Crystal; Space group; Theory; Remark; Formation energy [eV/atom]
PbSi7C8; R3m; vdW-DF-cx; doubtful: it includes the strain energy of another functional's geometry; 0.09
In2CoSc3; #123; BEEF-vdW; -; -0.40